{"compound": "Nb3Ru", "space_group": "Pm-3n", "system": "+1% uniaxial strain along [111]", "method": "PBEsol", "density of states within about 0.2 eV of the Fermi energy [states/eV per atom]": 0.727, "total energy per atom referenced to zero strain [meV per atom]": 0.831, "uniaxial stress σ (positive in tension) [GPa]": 1.607}
{"compound": "trigonal W2MoSe4Te2", "space_group": "P3m1", "system": "+1.5% biaxial strain parallel to (0001)", "method": "rev-vdW-DF2", "remark": "doubtful", "hole conductivity effective mass (directional harmonic mean) [m_e]": 0.999}